C-type Pm2O3 by DFT-r2SCAN → electron Frohlich coupling 1.92, electron polaron binding 131 meV, electron polaron mass 0.78 m_e, mean longitudinal polar phonon 67 meV
CaAl2Se4 in Cccm by r2SCAN+rVV10 and r2SCAN → electron Frohlich coupling 1.48, electron polaron binding 45 meV, electron polaron mass 0.63 m_e, mean longitudinal polar phonon 30 meV
matlockite (PbClF) by DFT-r2SCAN → electron Frohlich coupling 2.98, electron polaron binding 95 meV, electron polaron mass 0.84 m_e, mean longitudinal polar phonon 31 meV
Ti2Sc2O7 in No. 12 by DFT-r2SCAN → electron Frohlich coupling 4.66, mean longitudinal polar phonon 88 meV